DFT results

Within WC, AgSbTeSe [R3m, No. 160] (remark: doubtful) is found to have a density of states within about 0.2 eV of the Fermi level of 0.150 states/eV per atom.
HfAlC2 [R-3m] was studied in MACE-MPA-0 (machine-learned potential), where its volume equals 11.4 Å³/atom.
CdSiTe2 [P-6m2, No. 187] (using the CdSiSe2 cell parameters) was studied in rev-vdW-DF2 (remark: doubtful), where its density of states within about 0.2 eV of the Fermi level equals 0.142 states/eV per atom.
Within r2SCAN+D3(BJ), HfSSe [P3m1, No. 156] is found to have a lattice constant a of 3.683 Å, a lattice constant c of 24.13 Å, a density of 6.785 g/cm³, a mean distance to the nearest neighbour of 2.588 Å, a shortest distance from Se to its first shell of neighbours of 2.648 Å and a longest distance from Se to its first shell of neighbours of 2.662 Å.